Computed values

AM05 predicts that the (110) surface of tetragonal TiNb2Mn3 (P4/mmm) (6.4 Å film) (remark: doubtful: it includes the strain energy of another functional's geometry) has a surface energy σ of 3.01 J m⁻².

r²SCAN predicts that the (0001) surface of alpha-cobalt (P63/mmc) (6.0 Å film) has a surface energy σ of 2.31 J m⁻². In experiments on Co (β (HCP), P63/mmc), the mean surface energy is 2.1 J/m².

r²SCAN predicts that the (11-20) surface of LaAuSi (P-6m2) (10.8 Å film) has a surface energy σ of 1.30 J m⁻².

HISS predicts that the (101) surface of Z phase (NbCrN) (11.1 Å film) (remark: doubtful: it includes the strain energy of another functional's geometry) has a surface energy σ of 4.01 J m⁻².